Calculations on ordered LuAl0.5In0.5O3 (space group P2_1/c) with r2SCAN0+SOC yield a calculated bandgap of 6.85 eV.